DFT results

zincospiroffite (Zn2Te3O8) | r²SCAN | density: 5.55 g/cm³ | energy above competing phases: -16 meV/atom | cohesive energy: 3.77 eV/atom
Zr7Pd16Ga8Sn (Fm-3m) | PBEsol | density: 9.70 g/cm³ | energy above competing phases: 88 meV/atom | states at Fermi level: 0.63 per eV per atom
PbGeS2 (Pmc21) | r2SCAN+rVV10 | density: 6.17 g/cm³ | energy above competing phases: 36 meV/atom | cohesive energy: 3.79 eV/atom
SrBe2N2 (I4/mcm) | r²SCAN | density: 3.74 g/cm³ | energy above competing phases: -124 meV/atom | cohesive energy: 5.01 eV/atom
Ba3SrTi4O12 (I4mm) | r2SCAN+rVV10 | density: 5.84 g/cm³ | energy above competing phases: 5 meV/atom | cohesive energy: 6.62 eV/atom
SrSnO2 (Pmmn) | r2SCAN+rVV10 | density: 4.82 g/cm³ | energy above competing phases: 187 meV/atom | cohesive energy: 4.97 eV/atom
Ga2AlAsTe3 (Pc) | r2SCAN+rVV10 | density: 5.23 g/cm³ | energy above competing phases: 19 meV/atom | cohesive energy: 3.34 eV/atom
Tl2HgTe2 (Pnma), no spin | r2SCAN+rVV10 | density: 8.49 g/cm³ | cohesive energy: 2.33 eV/atom
CuHg2InS4 (Pmn21) | r2SCAN+rVV10 | density: 6.33 g/cm³ | energy above competing phases: 21 meV/atom | cohesive energy: 2.97 eV/atom | states at Fermi level: 0.00 per eV per atom
Sm5Bi4Te (I4/m) | r2SCAN+rVV10 | density: 8.81 g/cm³ | energy above competing phases: 0 meV/atom | states at Fermi level: 0.23 per eV per atom
Lu8CoGe3O20 (P1) | r²SCAN | density: 7.74 g/cm³ | energy above competing phases: 46 meV/atom | cohesive energy: 6.40 eV/atom
nevskite (BiSe) | r2SCAN+rVV10 | density: 7.96 g/cm³ | energy above competing phases: 5 meV/atom | cohesive energy: 2.98 eV/atom | states at Fermi level: 0.06 per eV per atom [experiment: density = 8.4 g/cm³ (hexagonal)]